DFT results

We ran r2SCAN meta-GGA on ZrTi2NbSi8 (Pm) (-1% strain applied along the [100] axis) and found that its lattice parameter along the a axis is 7.066 angstrom, its lattice parameter b is 3.608 angstrom, its c-axis lattice parameter is 7.256 angstrom, its volumetric mass density is 4.669 g/cm^3, its ⟨d_NN⟩ is 2.506 angstrom and its shortest Nb–neighbor distance in the first coordination shell is 2.644 angstrom.